Simulation summary

Compound & Symmetry & Case & Theory & E$_{vac}$ − E$_{CBM}$ [eV] \\
\hline
(100)-oriented SiGeO$_4$ surface & P2$_1$, No. 4 & 4.3 Å film & GGA-PBEsol & 4.02 \\
(11-20)-oriented Si$_2$CGe surface & R3m, No. 160 & 3.5 Å film & PBE+D3(BJ) & 4.05 \\